Calculated properties

Task: estimate the r²SCAN+rVV10 result for a surface N atom (bonded to 2 Si, and to Al of the adsorbate; level with the adsorbate-free surface's top heavy atom; one of 2 alike) beside reacted AlMe3 (split into CH3Al (on N) and 2 × CH3 (on Si)) on clean (10-10) surface of β-Si3N4 (areal coverage of 0.76 per square nanometer) (remark: other products may be lower).
Answer: d(N–Si) 1.69 angstrom and N(surface)-Al(adsorbate) bond distance 1.84 angstrom

Task: estimate the r2SCAN result for N on P's site next to Si on Ga's site in zinc-blende GaP (F-43m) (charge 0, C3v symmetry).
Answer: defect bond length d_N-Si from a single-k-point calculation in the 64-site supercell 1.837 angstrom and net spin magnetic moment 1 Bohr magnetons

Task: estimate the HSE06 at r²SCAN's lattice result for a nitrogen dopant on an oxygen site adjacent to a silicon dopant on an aluminum site in theta-aluminium oxide (Cs-symmetric center with net charge 0 at a 4-coordinated oxygen position).
Answer: length of the defect's N-Si bond 1.675 angstrom